crystal, symmetry, method, volume [Å³ per atom]
Sn3Pb5S2Se2Te4, P1, DFT (PBEsol), 29.3
TiNbO4, I-4m2, PET-OMat-S (machine-learned potential), 12.9